When butanal adsorbed on TiN(111), with a full layer of O in the places of the next N, and H on one O in three (1.08 intact molecules per nm²) is calculated with r2SCAN+rVV10 (remark: an idealized termination; at best metastable, as a reacted form is lower in r2SCAN+rVV10), the q_ads (Bader, net) is 0.02 e and the work function shift upon adsorption is -0.20 eV.
We ran optB88-vdW on rev-vdW-DF2 geometries on an ordered monolayer of the carboxylic acid C19H38O2 (R-COOH → RCOO* + ½ H2, R = octadecyl) on bare Ir(111) surface (remark: this kind of calculation missed its lab check) and found that its most stable coverage by energy per molecule (among 3.93, 4.49 and 5.24) is 4.49 molecules/nm².
When an O atom (bonded to 3 Ga at 1.86 to 2.02 Å) in a-Ga-Zn-O (cation ratio Ga:Zn = 2:1) (quenched structure 2, no defects) is calculated with r2SCAN with semicore states (remark: such values missed their lab check; a learned potential made the glass), the ¹⁷O NMR quadrupolar coupling parameter C_Q is 3.68 MHz.
When a surface Si atom (bonded to 2 Si and 4 Ti, and to B of the adsorbate; 0.1 Å below the adsorbate-free surface's top heavy atom) beside intact adsorbed BCl3 on clean C54-TiSi2(001) slab (adsorbed at an areal density of 0.64/nm²) is calculated with r2SCAN on r2SCAN+rVV10 geometries (remark: the thin slab distorts; the surface is metastable, as it has a lower form), the net Bader charge of the silicon atom in the ground state is 0.05 e and the atoms-in-molecules (AIM) charge on Si with the core vacancy present and its charge counted is -0.93 e.
We ran RPBE//rev-vdW-DF2 on CH3N(CH3)CHCH2 adsorbed on Al/Ni-terminated NiAl(110) (remark: the same calculation in rev-vdW-DF2 missed its lab check) and found that its E_ads (negative if bound) is 0.31 eV and its ΔE_f (vs. CH4(g), NH3(g), H2(g)) is 5.36 eV.
When the aqueous-phase reaction between HF and SiH(OH)2(GeH3) forming SiF(OH)2(GeH3) and H2 (in pure water, 1 M undissociated molecules, continuum solvation only) is calculated with LC-ωPBE-D3(BJ)/SMD//B3LYP-D4 (remark: checked against only a few measurements; the continuum hydrates HF too weakly), the free energy of reaction ΔG_r (T = 25 °C) is -120.7 kJ/mol.
We ran HSE06 on r2SCAN geometries on an In atom (bonded to 6 O; 2.60 Å from the defect) at interstitial H (charge +1; as a hydroxyl; nearest metals Ga at 2.5 Å, Ga at 2.6 Å, In at 2.6 Å, In at 2.7 Å and In at 2.7 Å) in a-InGaZnO4 model prepared by cooling at 3 K/ps (remark: such values missed their lab check, which had only other elements; a learned potential made the glass) and found that its quadrupole coupling constant C_Q of ¹¹⁵In is -405 MHz.
When a (10-12)-oriented surface of hexagonal Al5W (P6_322, No. 182) (outer planes as cut: Al2/AlW/Al2/Al2 at depths of 0.0/0.5/1.0/1.5 Å) is calculated with r2SCAN+rVV10//rev-vdW-DF2 (remark: not checked against measurements), the E_vac − E_F is 4.5 eV.
When the recoil ejection of O from the surface of rearranged form of α-cristobalite SiO2(101) with NH2 (kick along the outward normal to the O atom, which has 2 O-Si bonds to the surface and lies 2.29 Å below the highest atom, 1.63 nm² cell at 0 K, one trajectory after a recoil of 12.33 eV) is calculated with r2SCAN molecular dynamics, the normal component of the O kinetic energy after 4.52 fs is 10.54 eV, the normal component of the O kinetic energy after 9.71 fs is 6.84 eV, the normal component of the O kinetic energy after 15.21 fs is 3.98 eV, the normal component of the O kinetic energy after 23.78 fs is 2.53 eV, the normal component of the O kinetic energy after 34.28 fs is 1.80 eV and the normal component of the O kinetic energy after 44.78 fs is 1.46 eV.
We ran ωB97M-V/SMD//B3LYP-D4 with 12 explicit outer waters and a learned potential's vibrations on the aqueous conversion of [Ti(C4H3O6)(OH)3(H2O)]²⁻ (octahedral, singlet, ligand bound by 1 alcohol O and 1 carboxyl O, protonated at alcohol O) to [Ti(C4H3O6)(OH)3]²⁻ (octahedral, singlet, ligand bound by 1 alcohol O and 2 carboxyl O, protonated at alcohol O) (balanced by liquid water; ligand, in any protonation state: L-tartrate) (remark: not checked against measurements; unsure by about 10 kJ/mol) and found that its standard Gibbs energy change (ΔG°, 25 °C) is 6.0 kJ/mol.
When the (21-32) twin boundary in hcp Hf is calculated with RPBE (remark: the same calculation in r2SCAN missed its lab check; may depend on the cell's size; the boundary is a wide layer), the excess energy of the grain boundary per unit area is 0.907 J/m^2.
We ran DD-PBE0 on HSE06 geometries on Sn on Si's site next to interstitial N in diamond cubic Si (Fd-3m) (charge 0, spin 1/2, about Cs symmetry, nucleus: Si with 1 N at 1.73 Å and 3 Si at 2.29 to 2.65 Å, with the most spin) (remark: sensitive to the k-mesh; the isotropic part lacks core polarization) and found that its isotropic HFCC of ²⁹Si is -151 MHz and its anisotropic ²⁹Si hyperfine constant b (A∥ = a + 2b) is -37.4 MHz.
When AlH3(ads) → AlH2(ads) + H(ads) on CoAl(110) with mixed Al/Co termination is calculated with harmonic transition-state theory on optB88-vdW//rev-vdW-DF2 (remark: the same calculation in rev-vdW-DF2 missed its lab check on barriers), the base-10 logarithm of the forward reaction rate constant in s⁻¹ at 200 °C is 13.0, the base-10 logarithm of the forward reaction rate constant in s⁻¹ at 300 °C is 13.1, the base-10 logarithm of the forward reaction rate constant in s⁻¹ at 400 °C is 13.1, the base-10 logarithm of the per-site reverse rate constant in s⁻¹ at 300 °C and unit coverages is 11.9 and the log₁₀ of the surface reaction probability per collision from the gas phase at 300 °C is 0.0.
We ran optB88-vdW//r2SCAN+rVV10 on the reaction Ru(EtCp)(dmpd) → C14H19Ru* + H* (by C-H scission; Ru(EtCp)(dmpd) = (2,4-dimethylpentadienyl)(ethylcyclopentadienyl)ruthenium) at a full inhibitor layer of aniline (bound by aniline → C6H6N* + ½ H2; 1.9 per nm²), less one molecule per cell, on clean Ru(0001) surface (supercell area of 1.57 nm²) (remark: not checked against measurements) and found that its saddle-point energy relative to the isolated reactants is -0.93 eV, its ΔE‡ (from the adsorbed state) is 0.20 eV, its shift of the transition-state energy by the inhibitor, inhibited less uninhibited surface, each at its best site is 0.12 eV and its ΔE_rxn (separated reactants → adsorbed products) is -1.74 eV.
We ran r2SCAN (VASP) on Nb on Sc's site at the coherent twin boundary on (111) in Al3Sc (Pm-3m) (a mirror twin) and found that its Bader charge on Nb at the site closest to the fault plane is -0.2 e, its distance from Nb on the site closest to the fault plane to its nearest Al neighbor is 2.850 Å, its distance of the Nb atom from its nominal position when occupying the site nearest the fault plane is 0.00 Å, its net atomic charge of Nb from Bader analysis, far from the fault is -0.3 e, its shortest nearest-neighbour distance d(Nb–Al) at a site remote from the fault is 2.860 Å and its off-center displacement of Nb far from the fault is 0.00 Å.
When an inhibitor layer of hexamethyldisilazane (bound by SiMe3(NHSiMe3) → Si2C6H18N* + ½ H2) on bare Cu(111) (1.48 nm² cell) is calculated with optB88-vdW//r2SCAN+rVV10 (remark: r2SCAN+rVV10 missed its lab check on layers' densities and losses; the full layer is unfavourable at 200 °C and 100 Pa; this layer may not form), the maximum coverage before sites run out or added molecules gain over 0.5 eV less than the first is 2.7 molecules per nm².
We ran r2SCAN+rVV10 with HSE06 band edges on interstitial Cr in ZnTe (F-43m) (in the growth that favours it most, with chemical potentials relative to the elements of 0 eV for Cr) (remark: a lower state may be missing; the defect may not keep this charge in a larger cell; an unsure finite-size correction; not checked against measurements) and found that its formation energy at the VBM for charge state +3 is 1.08 eV.
We ran r2SCAN on HSE06 geometries on Cr on the Hf site in monoclinic hafnium oxide (P2_1/c, No. 14) (charge +1, spin 1/2, about C1 symmetry, nucleus: Cr with 6 O at 1.64 to 2.22 Å, part of the defect and with the most spin) (remark: not checked against measurements) and found that its ⁵³Cr quadrupole coupling constant is -26.3 MHz.
When an additional C atom in a-Ta2N (in one cell, at the highest saddle of the easiest endless path, with nearby atoms Ta 2.01, Ta 2.02, Ta 2.21, Ta 2.25, Ta 2.51 Å away, without zero-point energy) is calculated with RPBE on rescaled r2SCAN geometries (remark: not checked against measurements; for H in metallic glasses such barriers are mostly above the measured ones; a learned potential made the glass), the activation energy of permeation (per atom, from diamond) is 0.85 eV and the E_a,diff is 2.41 eV.
We ran PBEsol ΔSCF on r2SCAN+rVV10 geometries on a C atom (bonded to 3 C) of intact adsorbed Ru(EtCp)2 on clean W(110) surface (adsorbed at an areal density of 0.88/nm²) (remark: not checked against measurements; partly dissociated, with a bond stretched by over 18%) and found that its core-level C 1s binding-energy shift (relative to C bonded to 3 C and Ru in gaseous Ru(EtCp)2, after adding the adsorbate-free surface's work function) is -1.19 eV.
We ran r2SCAN+rVV10 on Ruddlesden-Popper Sr4Ti3O10 ((001) film at +2% biaxial strain, space group Aea2, the ideal Ruddlesden-Popper cell's axes a ≤ b) (remark: this method missed its lab check; the cell is polar, so this may be a frozen ferroelectric's response; r2SCAN+rVV10 missed a lab check of how strain shifts anatase's soft mode) and found that its soft-mode frequency ω_s in the a direction is 111 cm⁻¹, its soft TO mode frequency for E ∥ b is 111 cm⁻¹, its soft-mode frequency along the c axis is 180 cm⁻¹, its fractional soft-mode contribution to ε_ion along a is 0.49, its soft-mode fraction of the ionic dielectric tensor component ε_ion,bb is 0.49 and its proportion of the ionic dielectric response along c arising from the soft phonon is 0.26.
We ran r2SCAN with spin–orbit coupling on tetragonal Cu2Ge2La (I4/mmm, No. 139) (r2SCAN-relaxed structure) and found that its (ρ₀λ)_a, constant mean free path is 17.1 ×10⁻¹⁶ Ω m², its product of bulk resistivity and electron mean free path for current along c, with constant mean free path is 13.3 ×10⁻¹⁶ Ω m² and its product of bulk resistivity and electron mean free path ρ_0λ (constant λ, conductivity averaged over directions) is 15.6 ×10⁻¹⁶ Ω m².
When the gas-phase reaction Ta(CF3)Cl4 → Ta(CF3)Cl3 + Cl is calculated with CCSD(T)//PBE0-D3(BJ), the BDE at 298 K is 359.5 kJ/mol.
We ran optB88-vdW//rev-vdW-DF2 on the fragmentation of adsorbed MoO(OH)Cl2 into MoOCl2 and OH adspecies on Si-terminated t-MoSi2(112) (remark: the same calculation in rev-vdW-DF2 missed its lab check) and found that its forward activation barrier from the adsorbed reactant is 0.10 eV.